vanadium gallium oxide VGaO$_{3}$ [P6$_{3}$/mmc], (10$\bar{1}$0) facet, 5.5-Å-thick slab | DFT (r2SCAN) | mean nearest-neighbour (NN) spacing 1.848 Å | film thickness measured between the outermost atomic centers 4.307 Å | shortest interatomic contact 1.781 Å
lanthanum cobalt aluminum silicide La$_{3}$CoAl$_{3}$Si$_{2}$, (10$\bar{1}$0)-cut slab, about 12 Å thick, orientation given in the ordered crystal's axes, with yttrium in place of the outermost lanthanum | DFT (PBEsol) | mean nearest-neighbour (NN) spacing 2.675 Å | height difference Δz between the highest and lowest atoms 10.55 Å | d$_{NN}$ between a substituted site and the rest of the film 2.766 Å
LaCuNiGe2 [I-4m2], (100) surface, 8.3 Å film | DFT (r2SCAN) | mean nearest-neighbour (NN) spacing 2.488 Å | film thickness measured between the outermost atomic centers 6.657 Å | shortest interatomic contact 2.345 Å
LiAg3Cl4 [I-42m], (100) surface, 11.6 Å film | hybrid DFT (HSE06) | mean nearest-neighbour (NN) spacing 2.396 Å | film thickness measured between the outermost atomic centers 11.91 Å | shortest interatomic contact 2.259 Å
Li2O [Pnma], (001) surface, 11.7 Å film | hybrid DFT (HSE06) | mean nearest-neighbour (NN) spacing 1.892 Å | film thickness measured between the outermost atomic centers 10.61 Å | shortest interatomic contact 1.819 Å
Na3Tl2Br5 [C2/m], (100) surface, 18.9 Å film | hybrid DFT (HSE06) | mean nearest-neighbour (NN) spacing 2.944 Å | film thickness measured between the outermost atomic centers 17.46 Å | shortest interatomic contact 2.705 Å
Pd$_{4}$Au$_{5}$ intermetallic [I4/mmm], (100) facet, 4.3-Å-thick slab | DFT (r2SCAN) | mean nearest-neighbour (NN) spacing 2.749 Å | film thickness measured between the outermost atomic centers 2.898 Å | shortest interatomic contact 2.677 Å
KMnCl3 [P4/mbm], (100) surface, 10.3 Å film | hybrid DFT (HSE06) (remark: not the ground state) | mean nearest-neighbour (NN) spacing 2.604 Å | film thickness measured between the outermost atomic centers 9.817 Å | shortest interatomic contact 2.339 Å
Ta$_{2}$Mo$_{5}$ intermetallic [I4/mmm], (001) facet, 11.1-Å-thick slab | DFT (r2SCAN) | mean nearest-neighbour (NN) spacing 2.712 Å | film thickness measured between the outermost atomic centers 9.360 Å | shortest interatomic contact 2.692 Å
Ba$_{2}$SrZn$_{2}$Ga$_{2}$ intermetallic [R$\bar{3}$m], (11$\bar{2}$0) facet, 9.0-Å-thick slab | DFT (r2SCAN) | mean nearest-neighbour (NN) spacing 2.852 Å | film thickness measured between the outermost atomic centers 7.294 Å | shortest interatomic contact 2.469 Å
CrB-type YSi(001) slab, 11.4-Å-thick slab | DFT (r2SCAN) | mean nearest-neighbour (NN) spacing 2.698 Å | film thickness measured between the outermost atomic centers 9.729 Å | shortest interatomic contact 2.396 Å
barium tin nitride Ba$_{3}$SnN [P6$_{3}$/mmc], (11$\bar{2}$0) facet, 7.6-Å-thick slab | DFT (r2SCAN) | mean nearest-neighbour (NN) spacing 2.832 Å | film thickness measured between the outermost atomic centers 7.059 Å | shortest interatomic contact 2.529 Å
tungsten molybdenum carbide WMoC [P$\bar{3}$m1], (10$\bar{1}$0) facet, 5.3-Å-thick slab | DFT (r2SCAN) | mean nearest-neighbour (NN) spacing 2.072 Å | film thickness measured between the outermost atomic centers 3.740 Å | shortest interatomic contact 2.028 Å
barium tin oxide BaSnO$_{3}$ [R$\bar{3}$], (11$\bar{2}$0) facet, 5.7-Å-thick slab | hybrid DFT (HSE06) | mean nearest-neighbour (NN) spacing 2.101 Å | film thickness measured between the outermost atomic centers 5.047 Å | shortest interatomic contact 1.945 Å
FePt$_{3}$Ga intermetallic [C2/c], (100) facet, 4.4-Å-thick slab | DFT (r2SCAN) | mean nearest-neighbour (NN) spacing 2.525 Å | film thickness measured between the outermost atomic centers 2.726 Å | shortest interatomic contact 2.459 Å
CoNi$_{2}$Al$_{4}$ intermetallic [R$\bar{3}$m], (0001) facet, 6.5-Å-thick slab | DFT (r2SCAN) | mean nearest-neighbour (NN) spacing 2.416 Å | film thickness measured between the outermost atomic centers 4.856 Å | shortest interatomic contact 2.406 Å
Au5Cu [P-62m], (10-10) surface, 17.0 Å film | DFT (r2SCAN) | mean nearest-neighbour (NN) spacing 2.770 Å | film thickness measured between the outermost atomic centers 15.60 Å | shortest interatomic contact 2.710 Å
Ir$_{4}$CoAl$_{5}$ intermetallic [P4/mmm], (101) facet, 11.6-Å-thick slab | DFT (PBEsol) | mean nearest-neighbour (NN) spacing 2.483 Å | film thickness measured between the outermost atomic centers 10.81 Å | shortest interatomic contact 2.322 Å
Hf$_{2}$NiCu$_{3}$Al$_{2}$ intermetallic [P3m1], (11$\bar{2}$0) facet, 4.1-Å-thick slab | DFT (r2SCAN) | mean nearest-neighbour (NN) spacing 2.536 Å | film thickness measured between the outermost atomic centers 2.512 Å | shortest interatomic contact 2.436 Å
La$_{8}$Ag$_{2}$Al intermetallic [C2/m], (110) facet, 9.8-Å-thick slab | DFT (r2SCAN) | mean nearest-neighbour (NN) spacing 3.096 Å | film thickness measured between the outermost atomic centers 9.411 Å | shortest interatomic contact 3.028 Å
NbWSi2C4 [P3m1], (11-20) surface, 4.7 Å film | DFT (r2SCAN) | mean nearest-neighbour (NN) spacing 1.890 Å | film thickness measured between the outermost atomic centers 3.462 Å | shortest interatomic contact 1.769 Å
mercury zinc sulfide Hg$_{3}$ZnS$_{4}$, (010)-cut slab, about 8 Å thick, orientation given in the ordered crystal's axes, with selenium in place of the outermost sulfur | DFT (PBEsol) | mean nearest-neighbour (NN) spacing 2.409 Å | height difference Δz between the highest and lowest atoms 7.060 Å | d$_{NN}$ between a substituted site and the rest of the film 2.379 Å
TaNb$_{2}$ intermetallic [Cmmm], (010) facet, 13.9-Å-thick slab | DFT (r2SCAN) | mean nearest-neighbour (NN) spacing 2.799 Å | film thickness measured between the outermost atomic centers 11.49 Å | shortest interatomic contact 2.768 Å
nickel boride NiB$_{4}$ [R$\bar{3}$m], (11$\bar{2}$0) facet, 7.2-Å-thick slab | DFT (r2SCAN) | mean nearest-neighbour (NN) spacing 1.725 Å | film thickness measured between the outermost atomic centers 5.645 Å | shortest interatomic contact 1.619 Å